BaHfV2O8 (barium hafnium vanadium oxide) (P-3m1), W atom occupying a vanadium lattice site (W_V), substitution level 1/6 by HSE06 (remark: doubtful: a hybrid seldom loses a moment, so this one has probably kept a false state from its start) -> computed widest DOS gap near the Fermi level E_F 4.698 eV, computed gap between the highest occupied and lowest unoccupied levels 0.000 eV, total spin magnetic moment of the cell 0.000 μ_B, largest local spin magnetic moment μ_spin 0.000 μ_B
In5P3AsSb (Cm), neutral O in an interstitial position (O_i), simulation box of 30 atoms by HSE06 -> computed widest DOS gap near the Fermi level E_F 0.785 eV, computed gap between the highest occupied and lowest unoccupied levels 0.785 eV
akimotoite (MgSiO3) (R-3), Cd atom occupying a Si lattice site (Cd_Si), substitution level 1/8 by PBEsol -> computed widest DOS gap near the Fermi level E_F 4.396 eV, computed gap between the highest occupied and lowest unoccupied levels 0.347 eV [experiment: undoped MgSiO3 (enstatite, Pbca): band gap = 8.8 eV (300 K, normal-incidence specular reflectance)]
SrTa2V2O11 (Cm) by HSE06 -> computed widest DOS gap near the Fermi level E_F 4.196 eV, computed gap between the highest occupied and lowest unoccupied levels 4.196 eV